Calculations on an O vacancy with added 2 H near the interface of amorphous Al2O3 on ZnO(11-20) (located in ZnO, interface 1 at a distance of 0.5 Å) with HSE06 (remark: one site in one model; not checked against measurements) yield a binding energy (positive if bound) relative to 2 separate atoms of interstitial H 5.5 Å into the ZnO (Fermi level at the CBM of ZnO) of 2.99 eV.